First-principles data

We ran PBEsol ΔSCF on HSE06 geometries on a Si atom (bonded to 1 O at 1.72 Å, 1 H at 1.73 Å and 3 Si at 2.32 to 2.36 Å; bonded to the added H; 1.2 Å into the Si from the interface) at interstitial H (charge -1; 2.6 Å into the Si from the interface) in a stack of SiO2 on Si(110) (remark: atoms' shifts narrowly missed their lab check; one small model of the interface; the frozen core made Si's shifts 12% too large in test molecules) and found that its Si 2p binding energy shift with respect to the average in the interior of defect-free silicon is -0.19 eV, its initial-state contribution to the Si 2p core-level shift relative to the mean line position inside the defect-free Si is -0.47 eV and its total minus initial-state Si 2p binding energy shift, both relative to the interior average of the defect-free Si is 0.28 eV.
When hydroxylated m-HfO₂ (001) surface, bridging OH density 7.6 nm⁻², following replacement of 1.9 OH nm⁻² by Br (surface area of 1.05 nm² per cell) is calculated with r2SCAN+rVV10, the mean net atomic charge (Bader) after modification, surface Hf with 1 added Br neighbors is 2.65 e and the mean d(Hf–O) of intact back bonds, post-modification, surface Hf with 1 added Br is 2.098 Å.
We ran r2SCAN+rVV10 on rescaled rev-vdW-DF2 geometries on Sc_Si in WSi₂(112) (tetragonal phase, Si termination, depth 0.5 Å) (off-site relaxation of Sc) (remark: the same calculation in rev-vdW-DF2 missed its lab check on pure metals) and found that its substitutional energy of Sc at the Si site (μ_Sc and μ_Si from the pure solids) is -0.98 eV and its impurity segregation energy, E(this site) − E(same site type 4.4 Å deep) is -2.06 eV.
When the band of the Mo-N stretch of N bonded to Mo and Si (mixed with the twist of NH2 bonded to two Si; Si-N stretch of N bonded to Mo and Si; one mode per cell) at the reacting site after the step N-H* + MoCl5 → N-MoCl4* + HCl on β-Si3N4(0001) with 6.0 NH2 and 6.0 NH per nm² (1.5 nm² cell) is calculated with PBEsol (remark: other bonds also changed, which the equation doesn't show; the product may have lower forms), the average length of the stretching bonds is 1.731 Å.
We ran rev-vdW-DF2//r2SCAN+rVV10 on the ligand transfer F* + B(CH3)3 → CH3* + BF(CH3)2, which hands CH3 to a top Zr atom (originally bonded to 6 F) on β-ZrF4(-111) (1.80 nm² cell) (remark: not checked against measurements) and found that its reactant adsorption energy before reaction (negative means binding) is -0.26 eV, its E_rxn, isolated reactants to isolated products is 0.89 eV, its ΔE_rxn (separated reactants → adsorbed products, before desorption) is 0.58 eV and its product desorption energy is 0.31 eV.
When Ti(N(CH3)2)2Cl2 adsorbed on Al-terminated Al3Ti(110) precovered with 2.9 CH3CH(CH2)CH3 per nm² (in-plane cell area 1.4 nm²) is calculated with rev-vdW-DF2 (remark: the layer rearranges into a higher form than its reference, and a lower one may exist; the search may have missed a lower arrangement of the layer), the ΔΦ_ads is -0.35 eV and the ω_max of the adsorbate (harmonic) is 3045 1/cm.
We ran HSE06 on a C dangling bond (backed by three Si) with Al in place of the C near the interface of SiO2 on the polar faces of 4H-SiC (0.9 Å into the 4H-SiC from interface 2, the C face, (000-1), of 4H-SiC against SiO2) (remark: one site in one model; one charge is only metastable; its depth differs with its charge; this method missed its lab check) and found that its thermodynamic transition level ε(-1/-2) relative to the 4H-SiC valence band maximum is 3.44 eV.
We ran r2SCAN with semicore states on an O atom (bonded to 3 Zn at 1.86 to 1.91 Å) in non-crystalline Ga-Zn oxide of metal composition Ga:Zn = 1:2 (melt-quench model no. 5, without defects) (remark: such values missed their lab check; a learned potential made the glass) and found that its NQCC C_Q for ¹⁷O is 4.63 MHz.
When CH₃O on CH₃-precovered Ru(0001) (5.9 CH₃/nm²) (in-plane cell area 1.02 nm²) is calculated with rev-vdW-DF2, the shortest O-Ru distance (adsorbate O, surface Ru) is 2.13 Å, the C–H bond distance in the adsorbate is 1.10 Å and the C–O bond distance in the adsorbate is 1.42 Å.
When the recoil ejection of SiH from the surface of initially bare Si(111), with adatoms and rest atoms (2×2), then modified (added H: 1.3 per nm²) (individual trajectory after a 9.114 eV surface-normal kick toward the vacuum on SiH as a whole, linked to the slab by 3 Si–Si bonds, its Si located 1.49 Å below the uppermost atom, 1.54 nm² cell at 0 K) is calculated with r2SCAN molecular dynamics, the vertical displacement of SiH at 96.69 fs is 3.53 Å.
When an As atom (bonded to 2 Ga at 2.52 Å and 2 In at 2.58 to 2.66 Å; 3.0 Å from the defect's centre; 6.8 Å into the In0.5Ga0.5As from the interface) at interstitial H (charge +1; 9.0 Å into the In0.5Ga0.5As from the interface) in a stack of Al₂O₃ on the As-terminated In₀.₅Ga₀.₅As(001) surface is calculated with r2SCAN ΔSCF on HSE06 geometries (remark: atoms' shifts narrowly missed their lab check; one small model of the interface; the alloy is an ordered stand-in), the As 3d CLS vs. the same atom with the defect absent is 0.34 eV.
We ran r2SCAN on Hf replacing La adjacent to Hf replacing La (Hf_La–Hf_La) in hexagonal La₂O₃ (charge 0, on the O site with 4 La at 2.37 to 2.45 Å, atom: Hf with 5 O at 2.06 to 2.13 Å, part of the defect) and found that its net Bader charge on Hf in the ground state is 2.12 e.
When MoO₂I₂ on CO-precovered Mo(110) (10.7 CO/nm²) (in-plane cell area 1.12 nm²) is calculated with rev-vdW-DF2 (remark: the layer rearranges into a higher form than its reference, and a lower one may exist), the net Bader charge of the adsorbate is -1.18 e, the ΔΦ_ads is -0.20 eV and the ω_max of the adsorbate (harmonic) is 537 1/cm.
We ran B3LYP-D4/C-PCM on the first intermediate in the aqueous cleavage of the Si-N bond of Si(SiH3)3-NHSiH3 (a cluster model of silicon-rich nitride) by F⁻ (3 further explicit waters, etchant at 1 mol/L, associative path; at this point: adduct) and found that its Si–N distance to the leaving group is 1.773 Å, its d(Si–F) of the new bond is 1.894 Å and its angle of the new bond relative to the bond to the leaving group is 85 deg.
When an ordered monolayer of the alkene C8H3F5 (Ge-H* + R-CH=CH2 → Ge-CH2CH2R*, R = pentafluorophenyl) on Ge(100)-(2×1), with one H on each dimer atom (3.13 molecules per nm², 2 per cell) is calculated with rev-vdW-DF2 (remark: not checked against measurements), the grafting energy per molecule from the vapour onto the ungrafted surface (favourable when negative) is -1.59 eV and the areal reaction energy ΔE/A (uncoated surface and gas as reference, ΔE < 0 favorable) is -5.0 eV/nm².
When Ga on In's site next to Mo on In's site in bixbyite In2O3 in Ia-3 (charge +2, spin 1/2, on the In site with 6 O at a mean 2.19 Å and the In site with 6 O at a mean 2.19 Å, about C1 symmetry, nucleus: In with 6 O at 2.14 to 2.34 Å, 3.39 Å from the atom with the most spin) is calculated with DD-PBE0 on HSE06 geometries (remark: the isotropic part lacks core polarization), the isotropic hyperfine coupling constant a_iso for ¹¹⁵In is 60.9 MHz and the b(¹¹⁵In) (A∥ = a + 2b) is 1.00 MHz.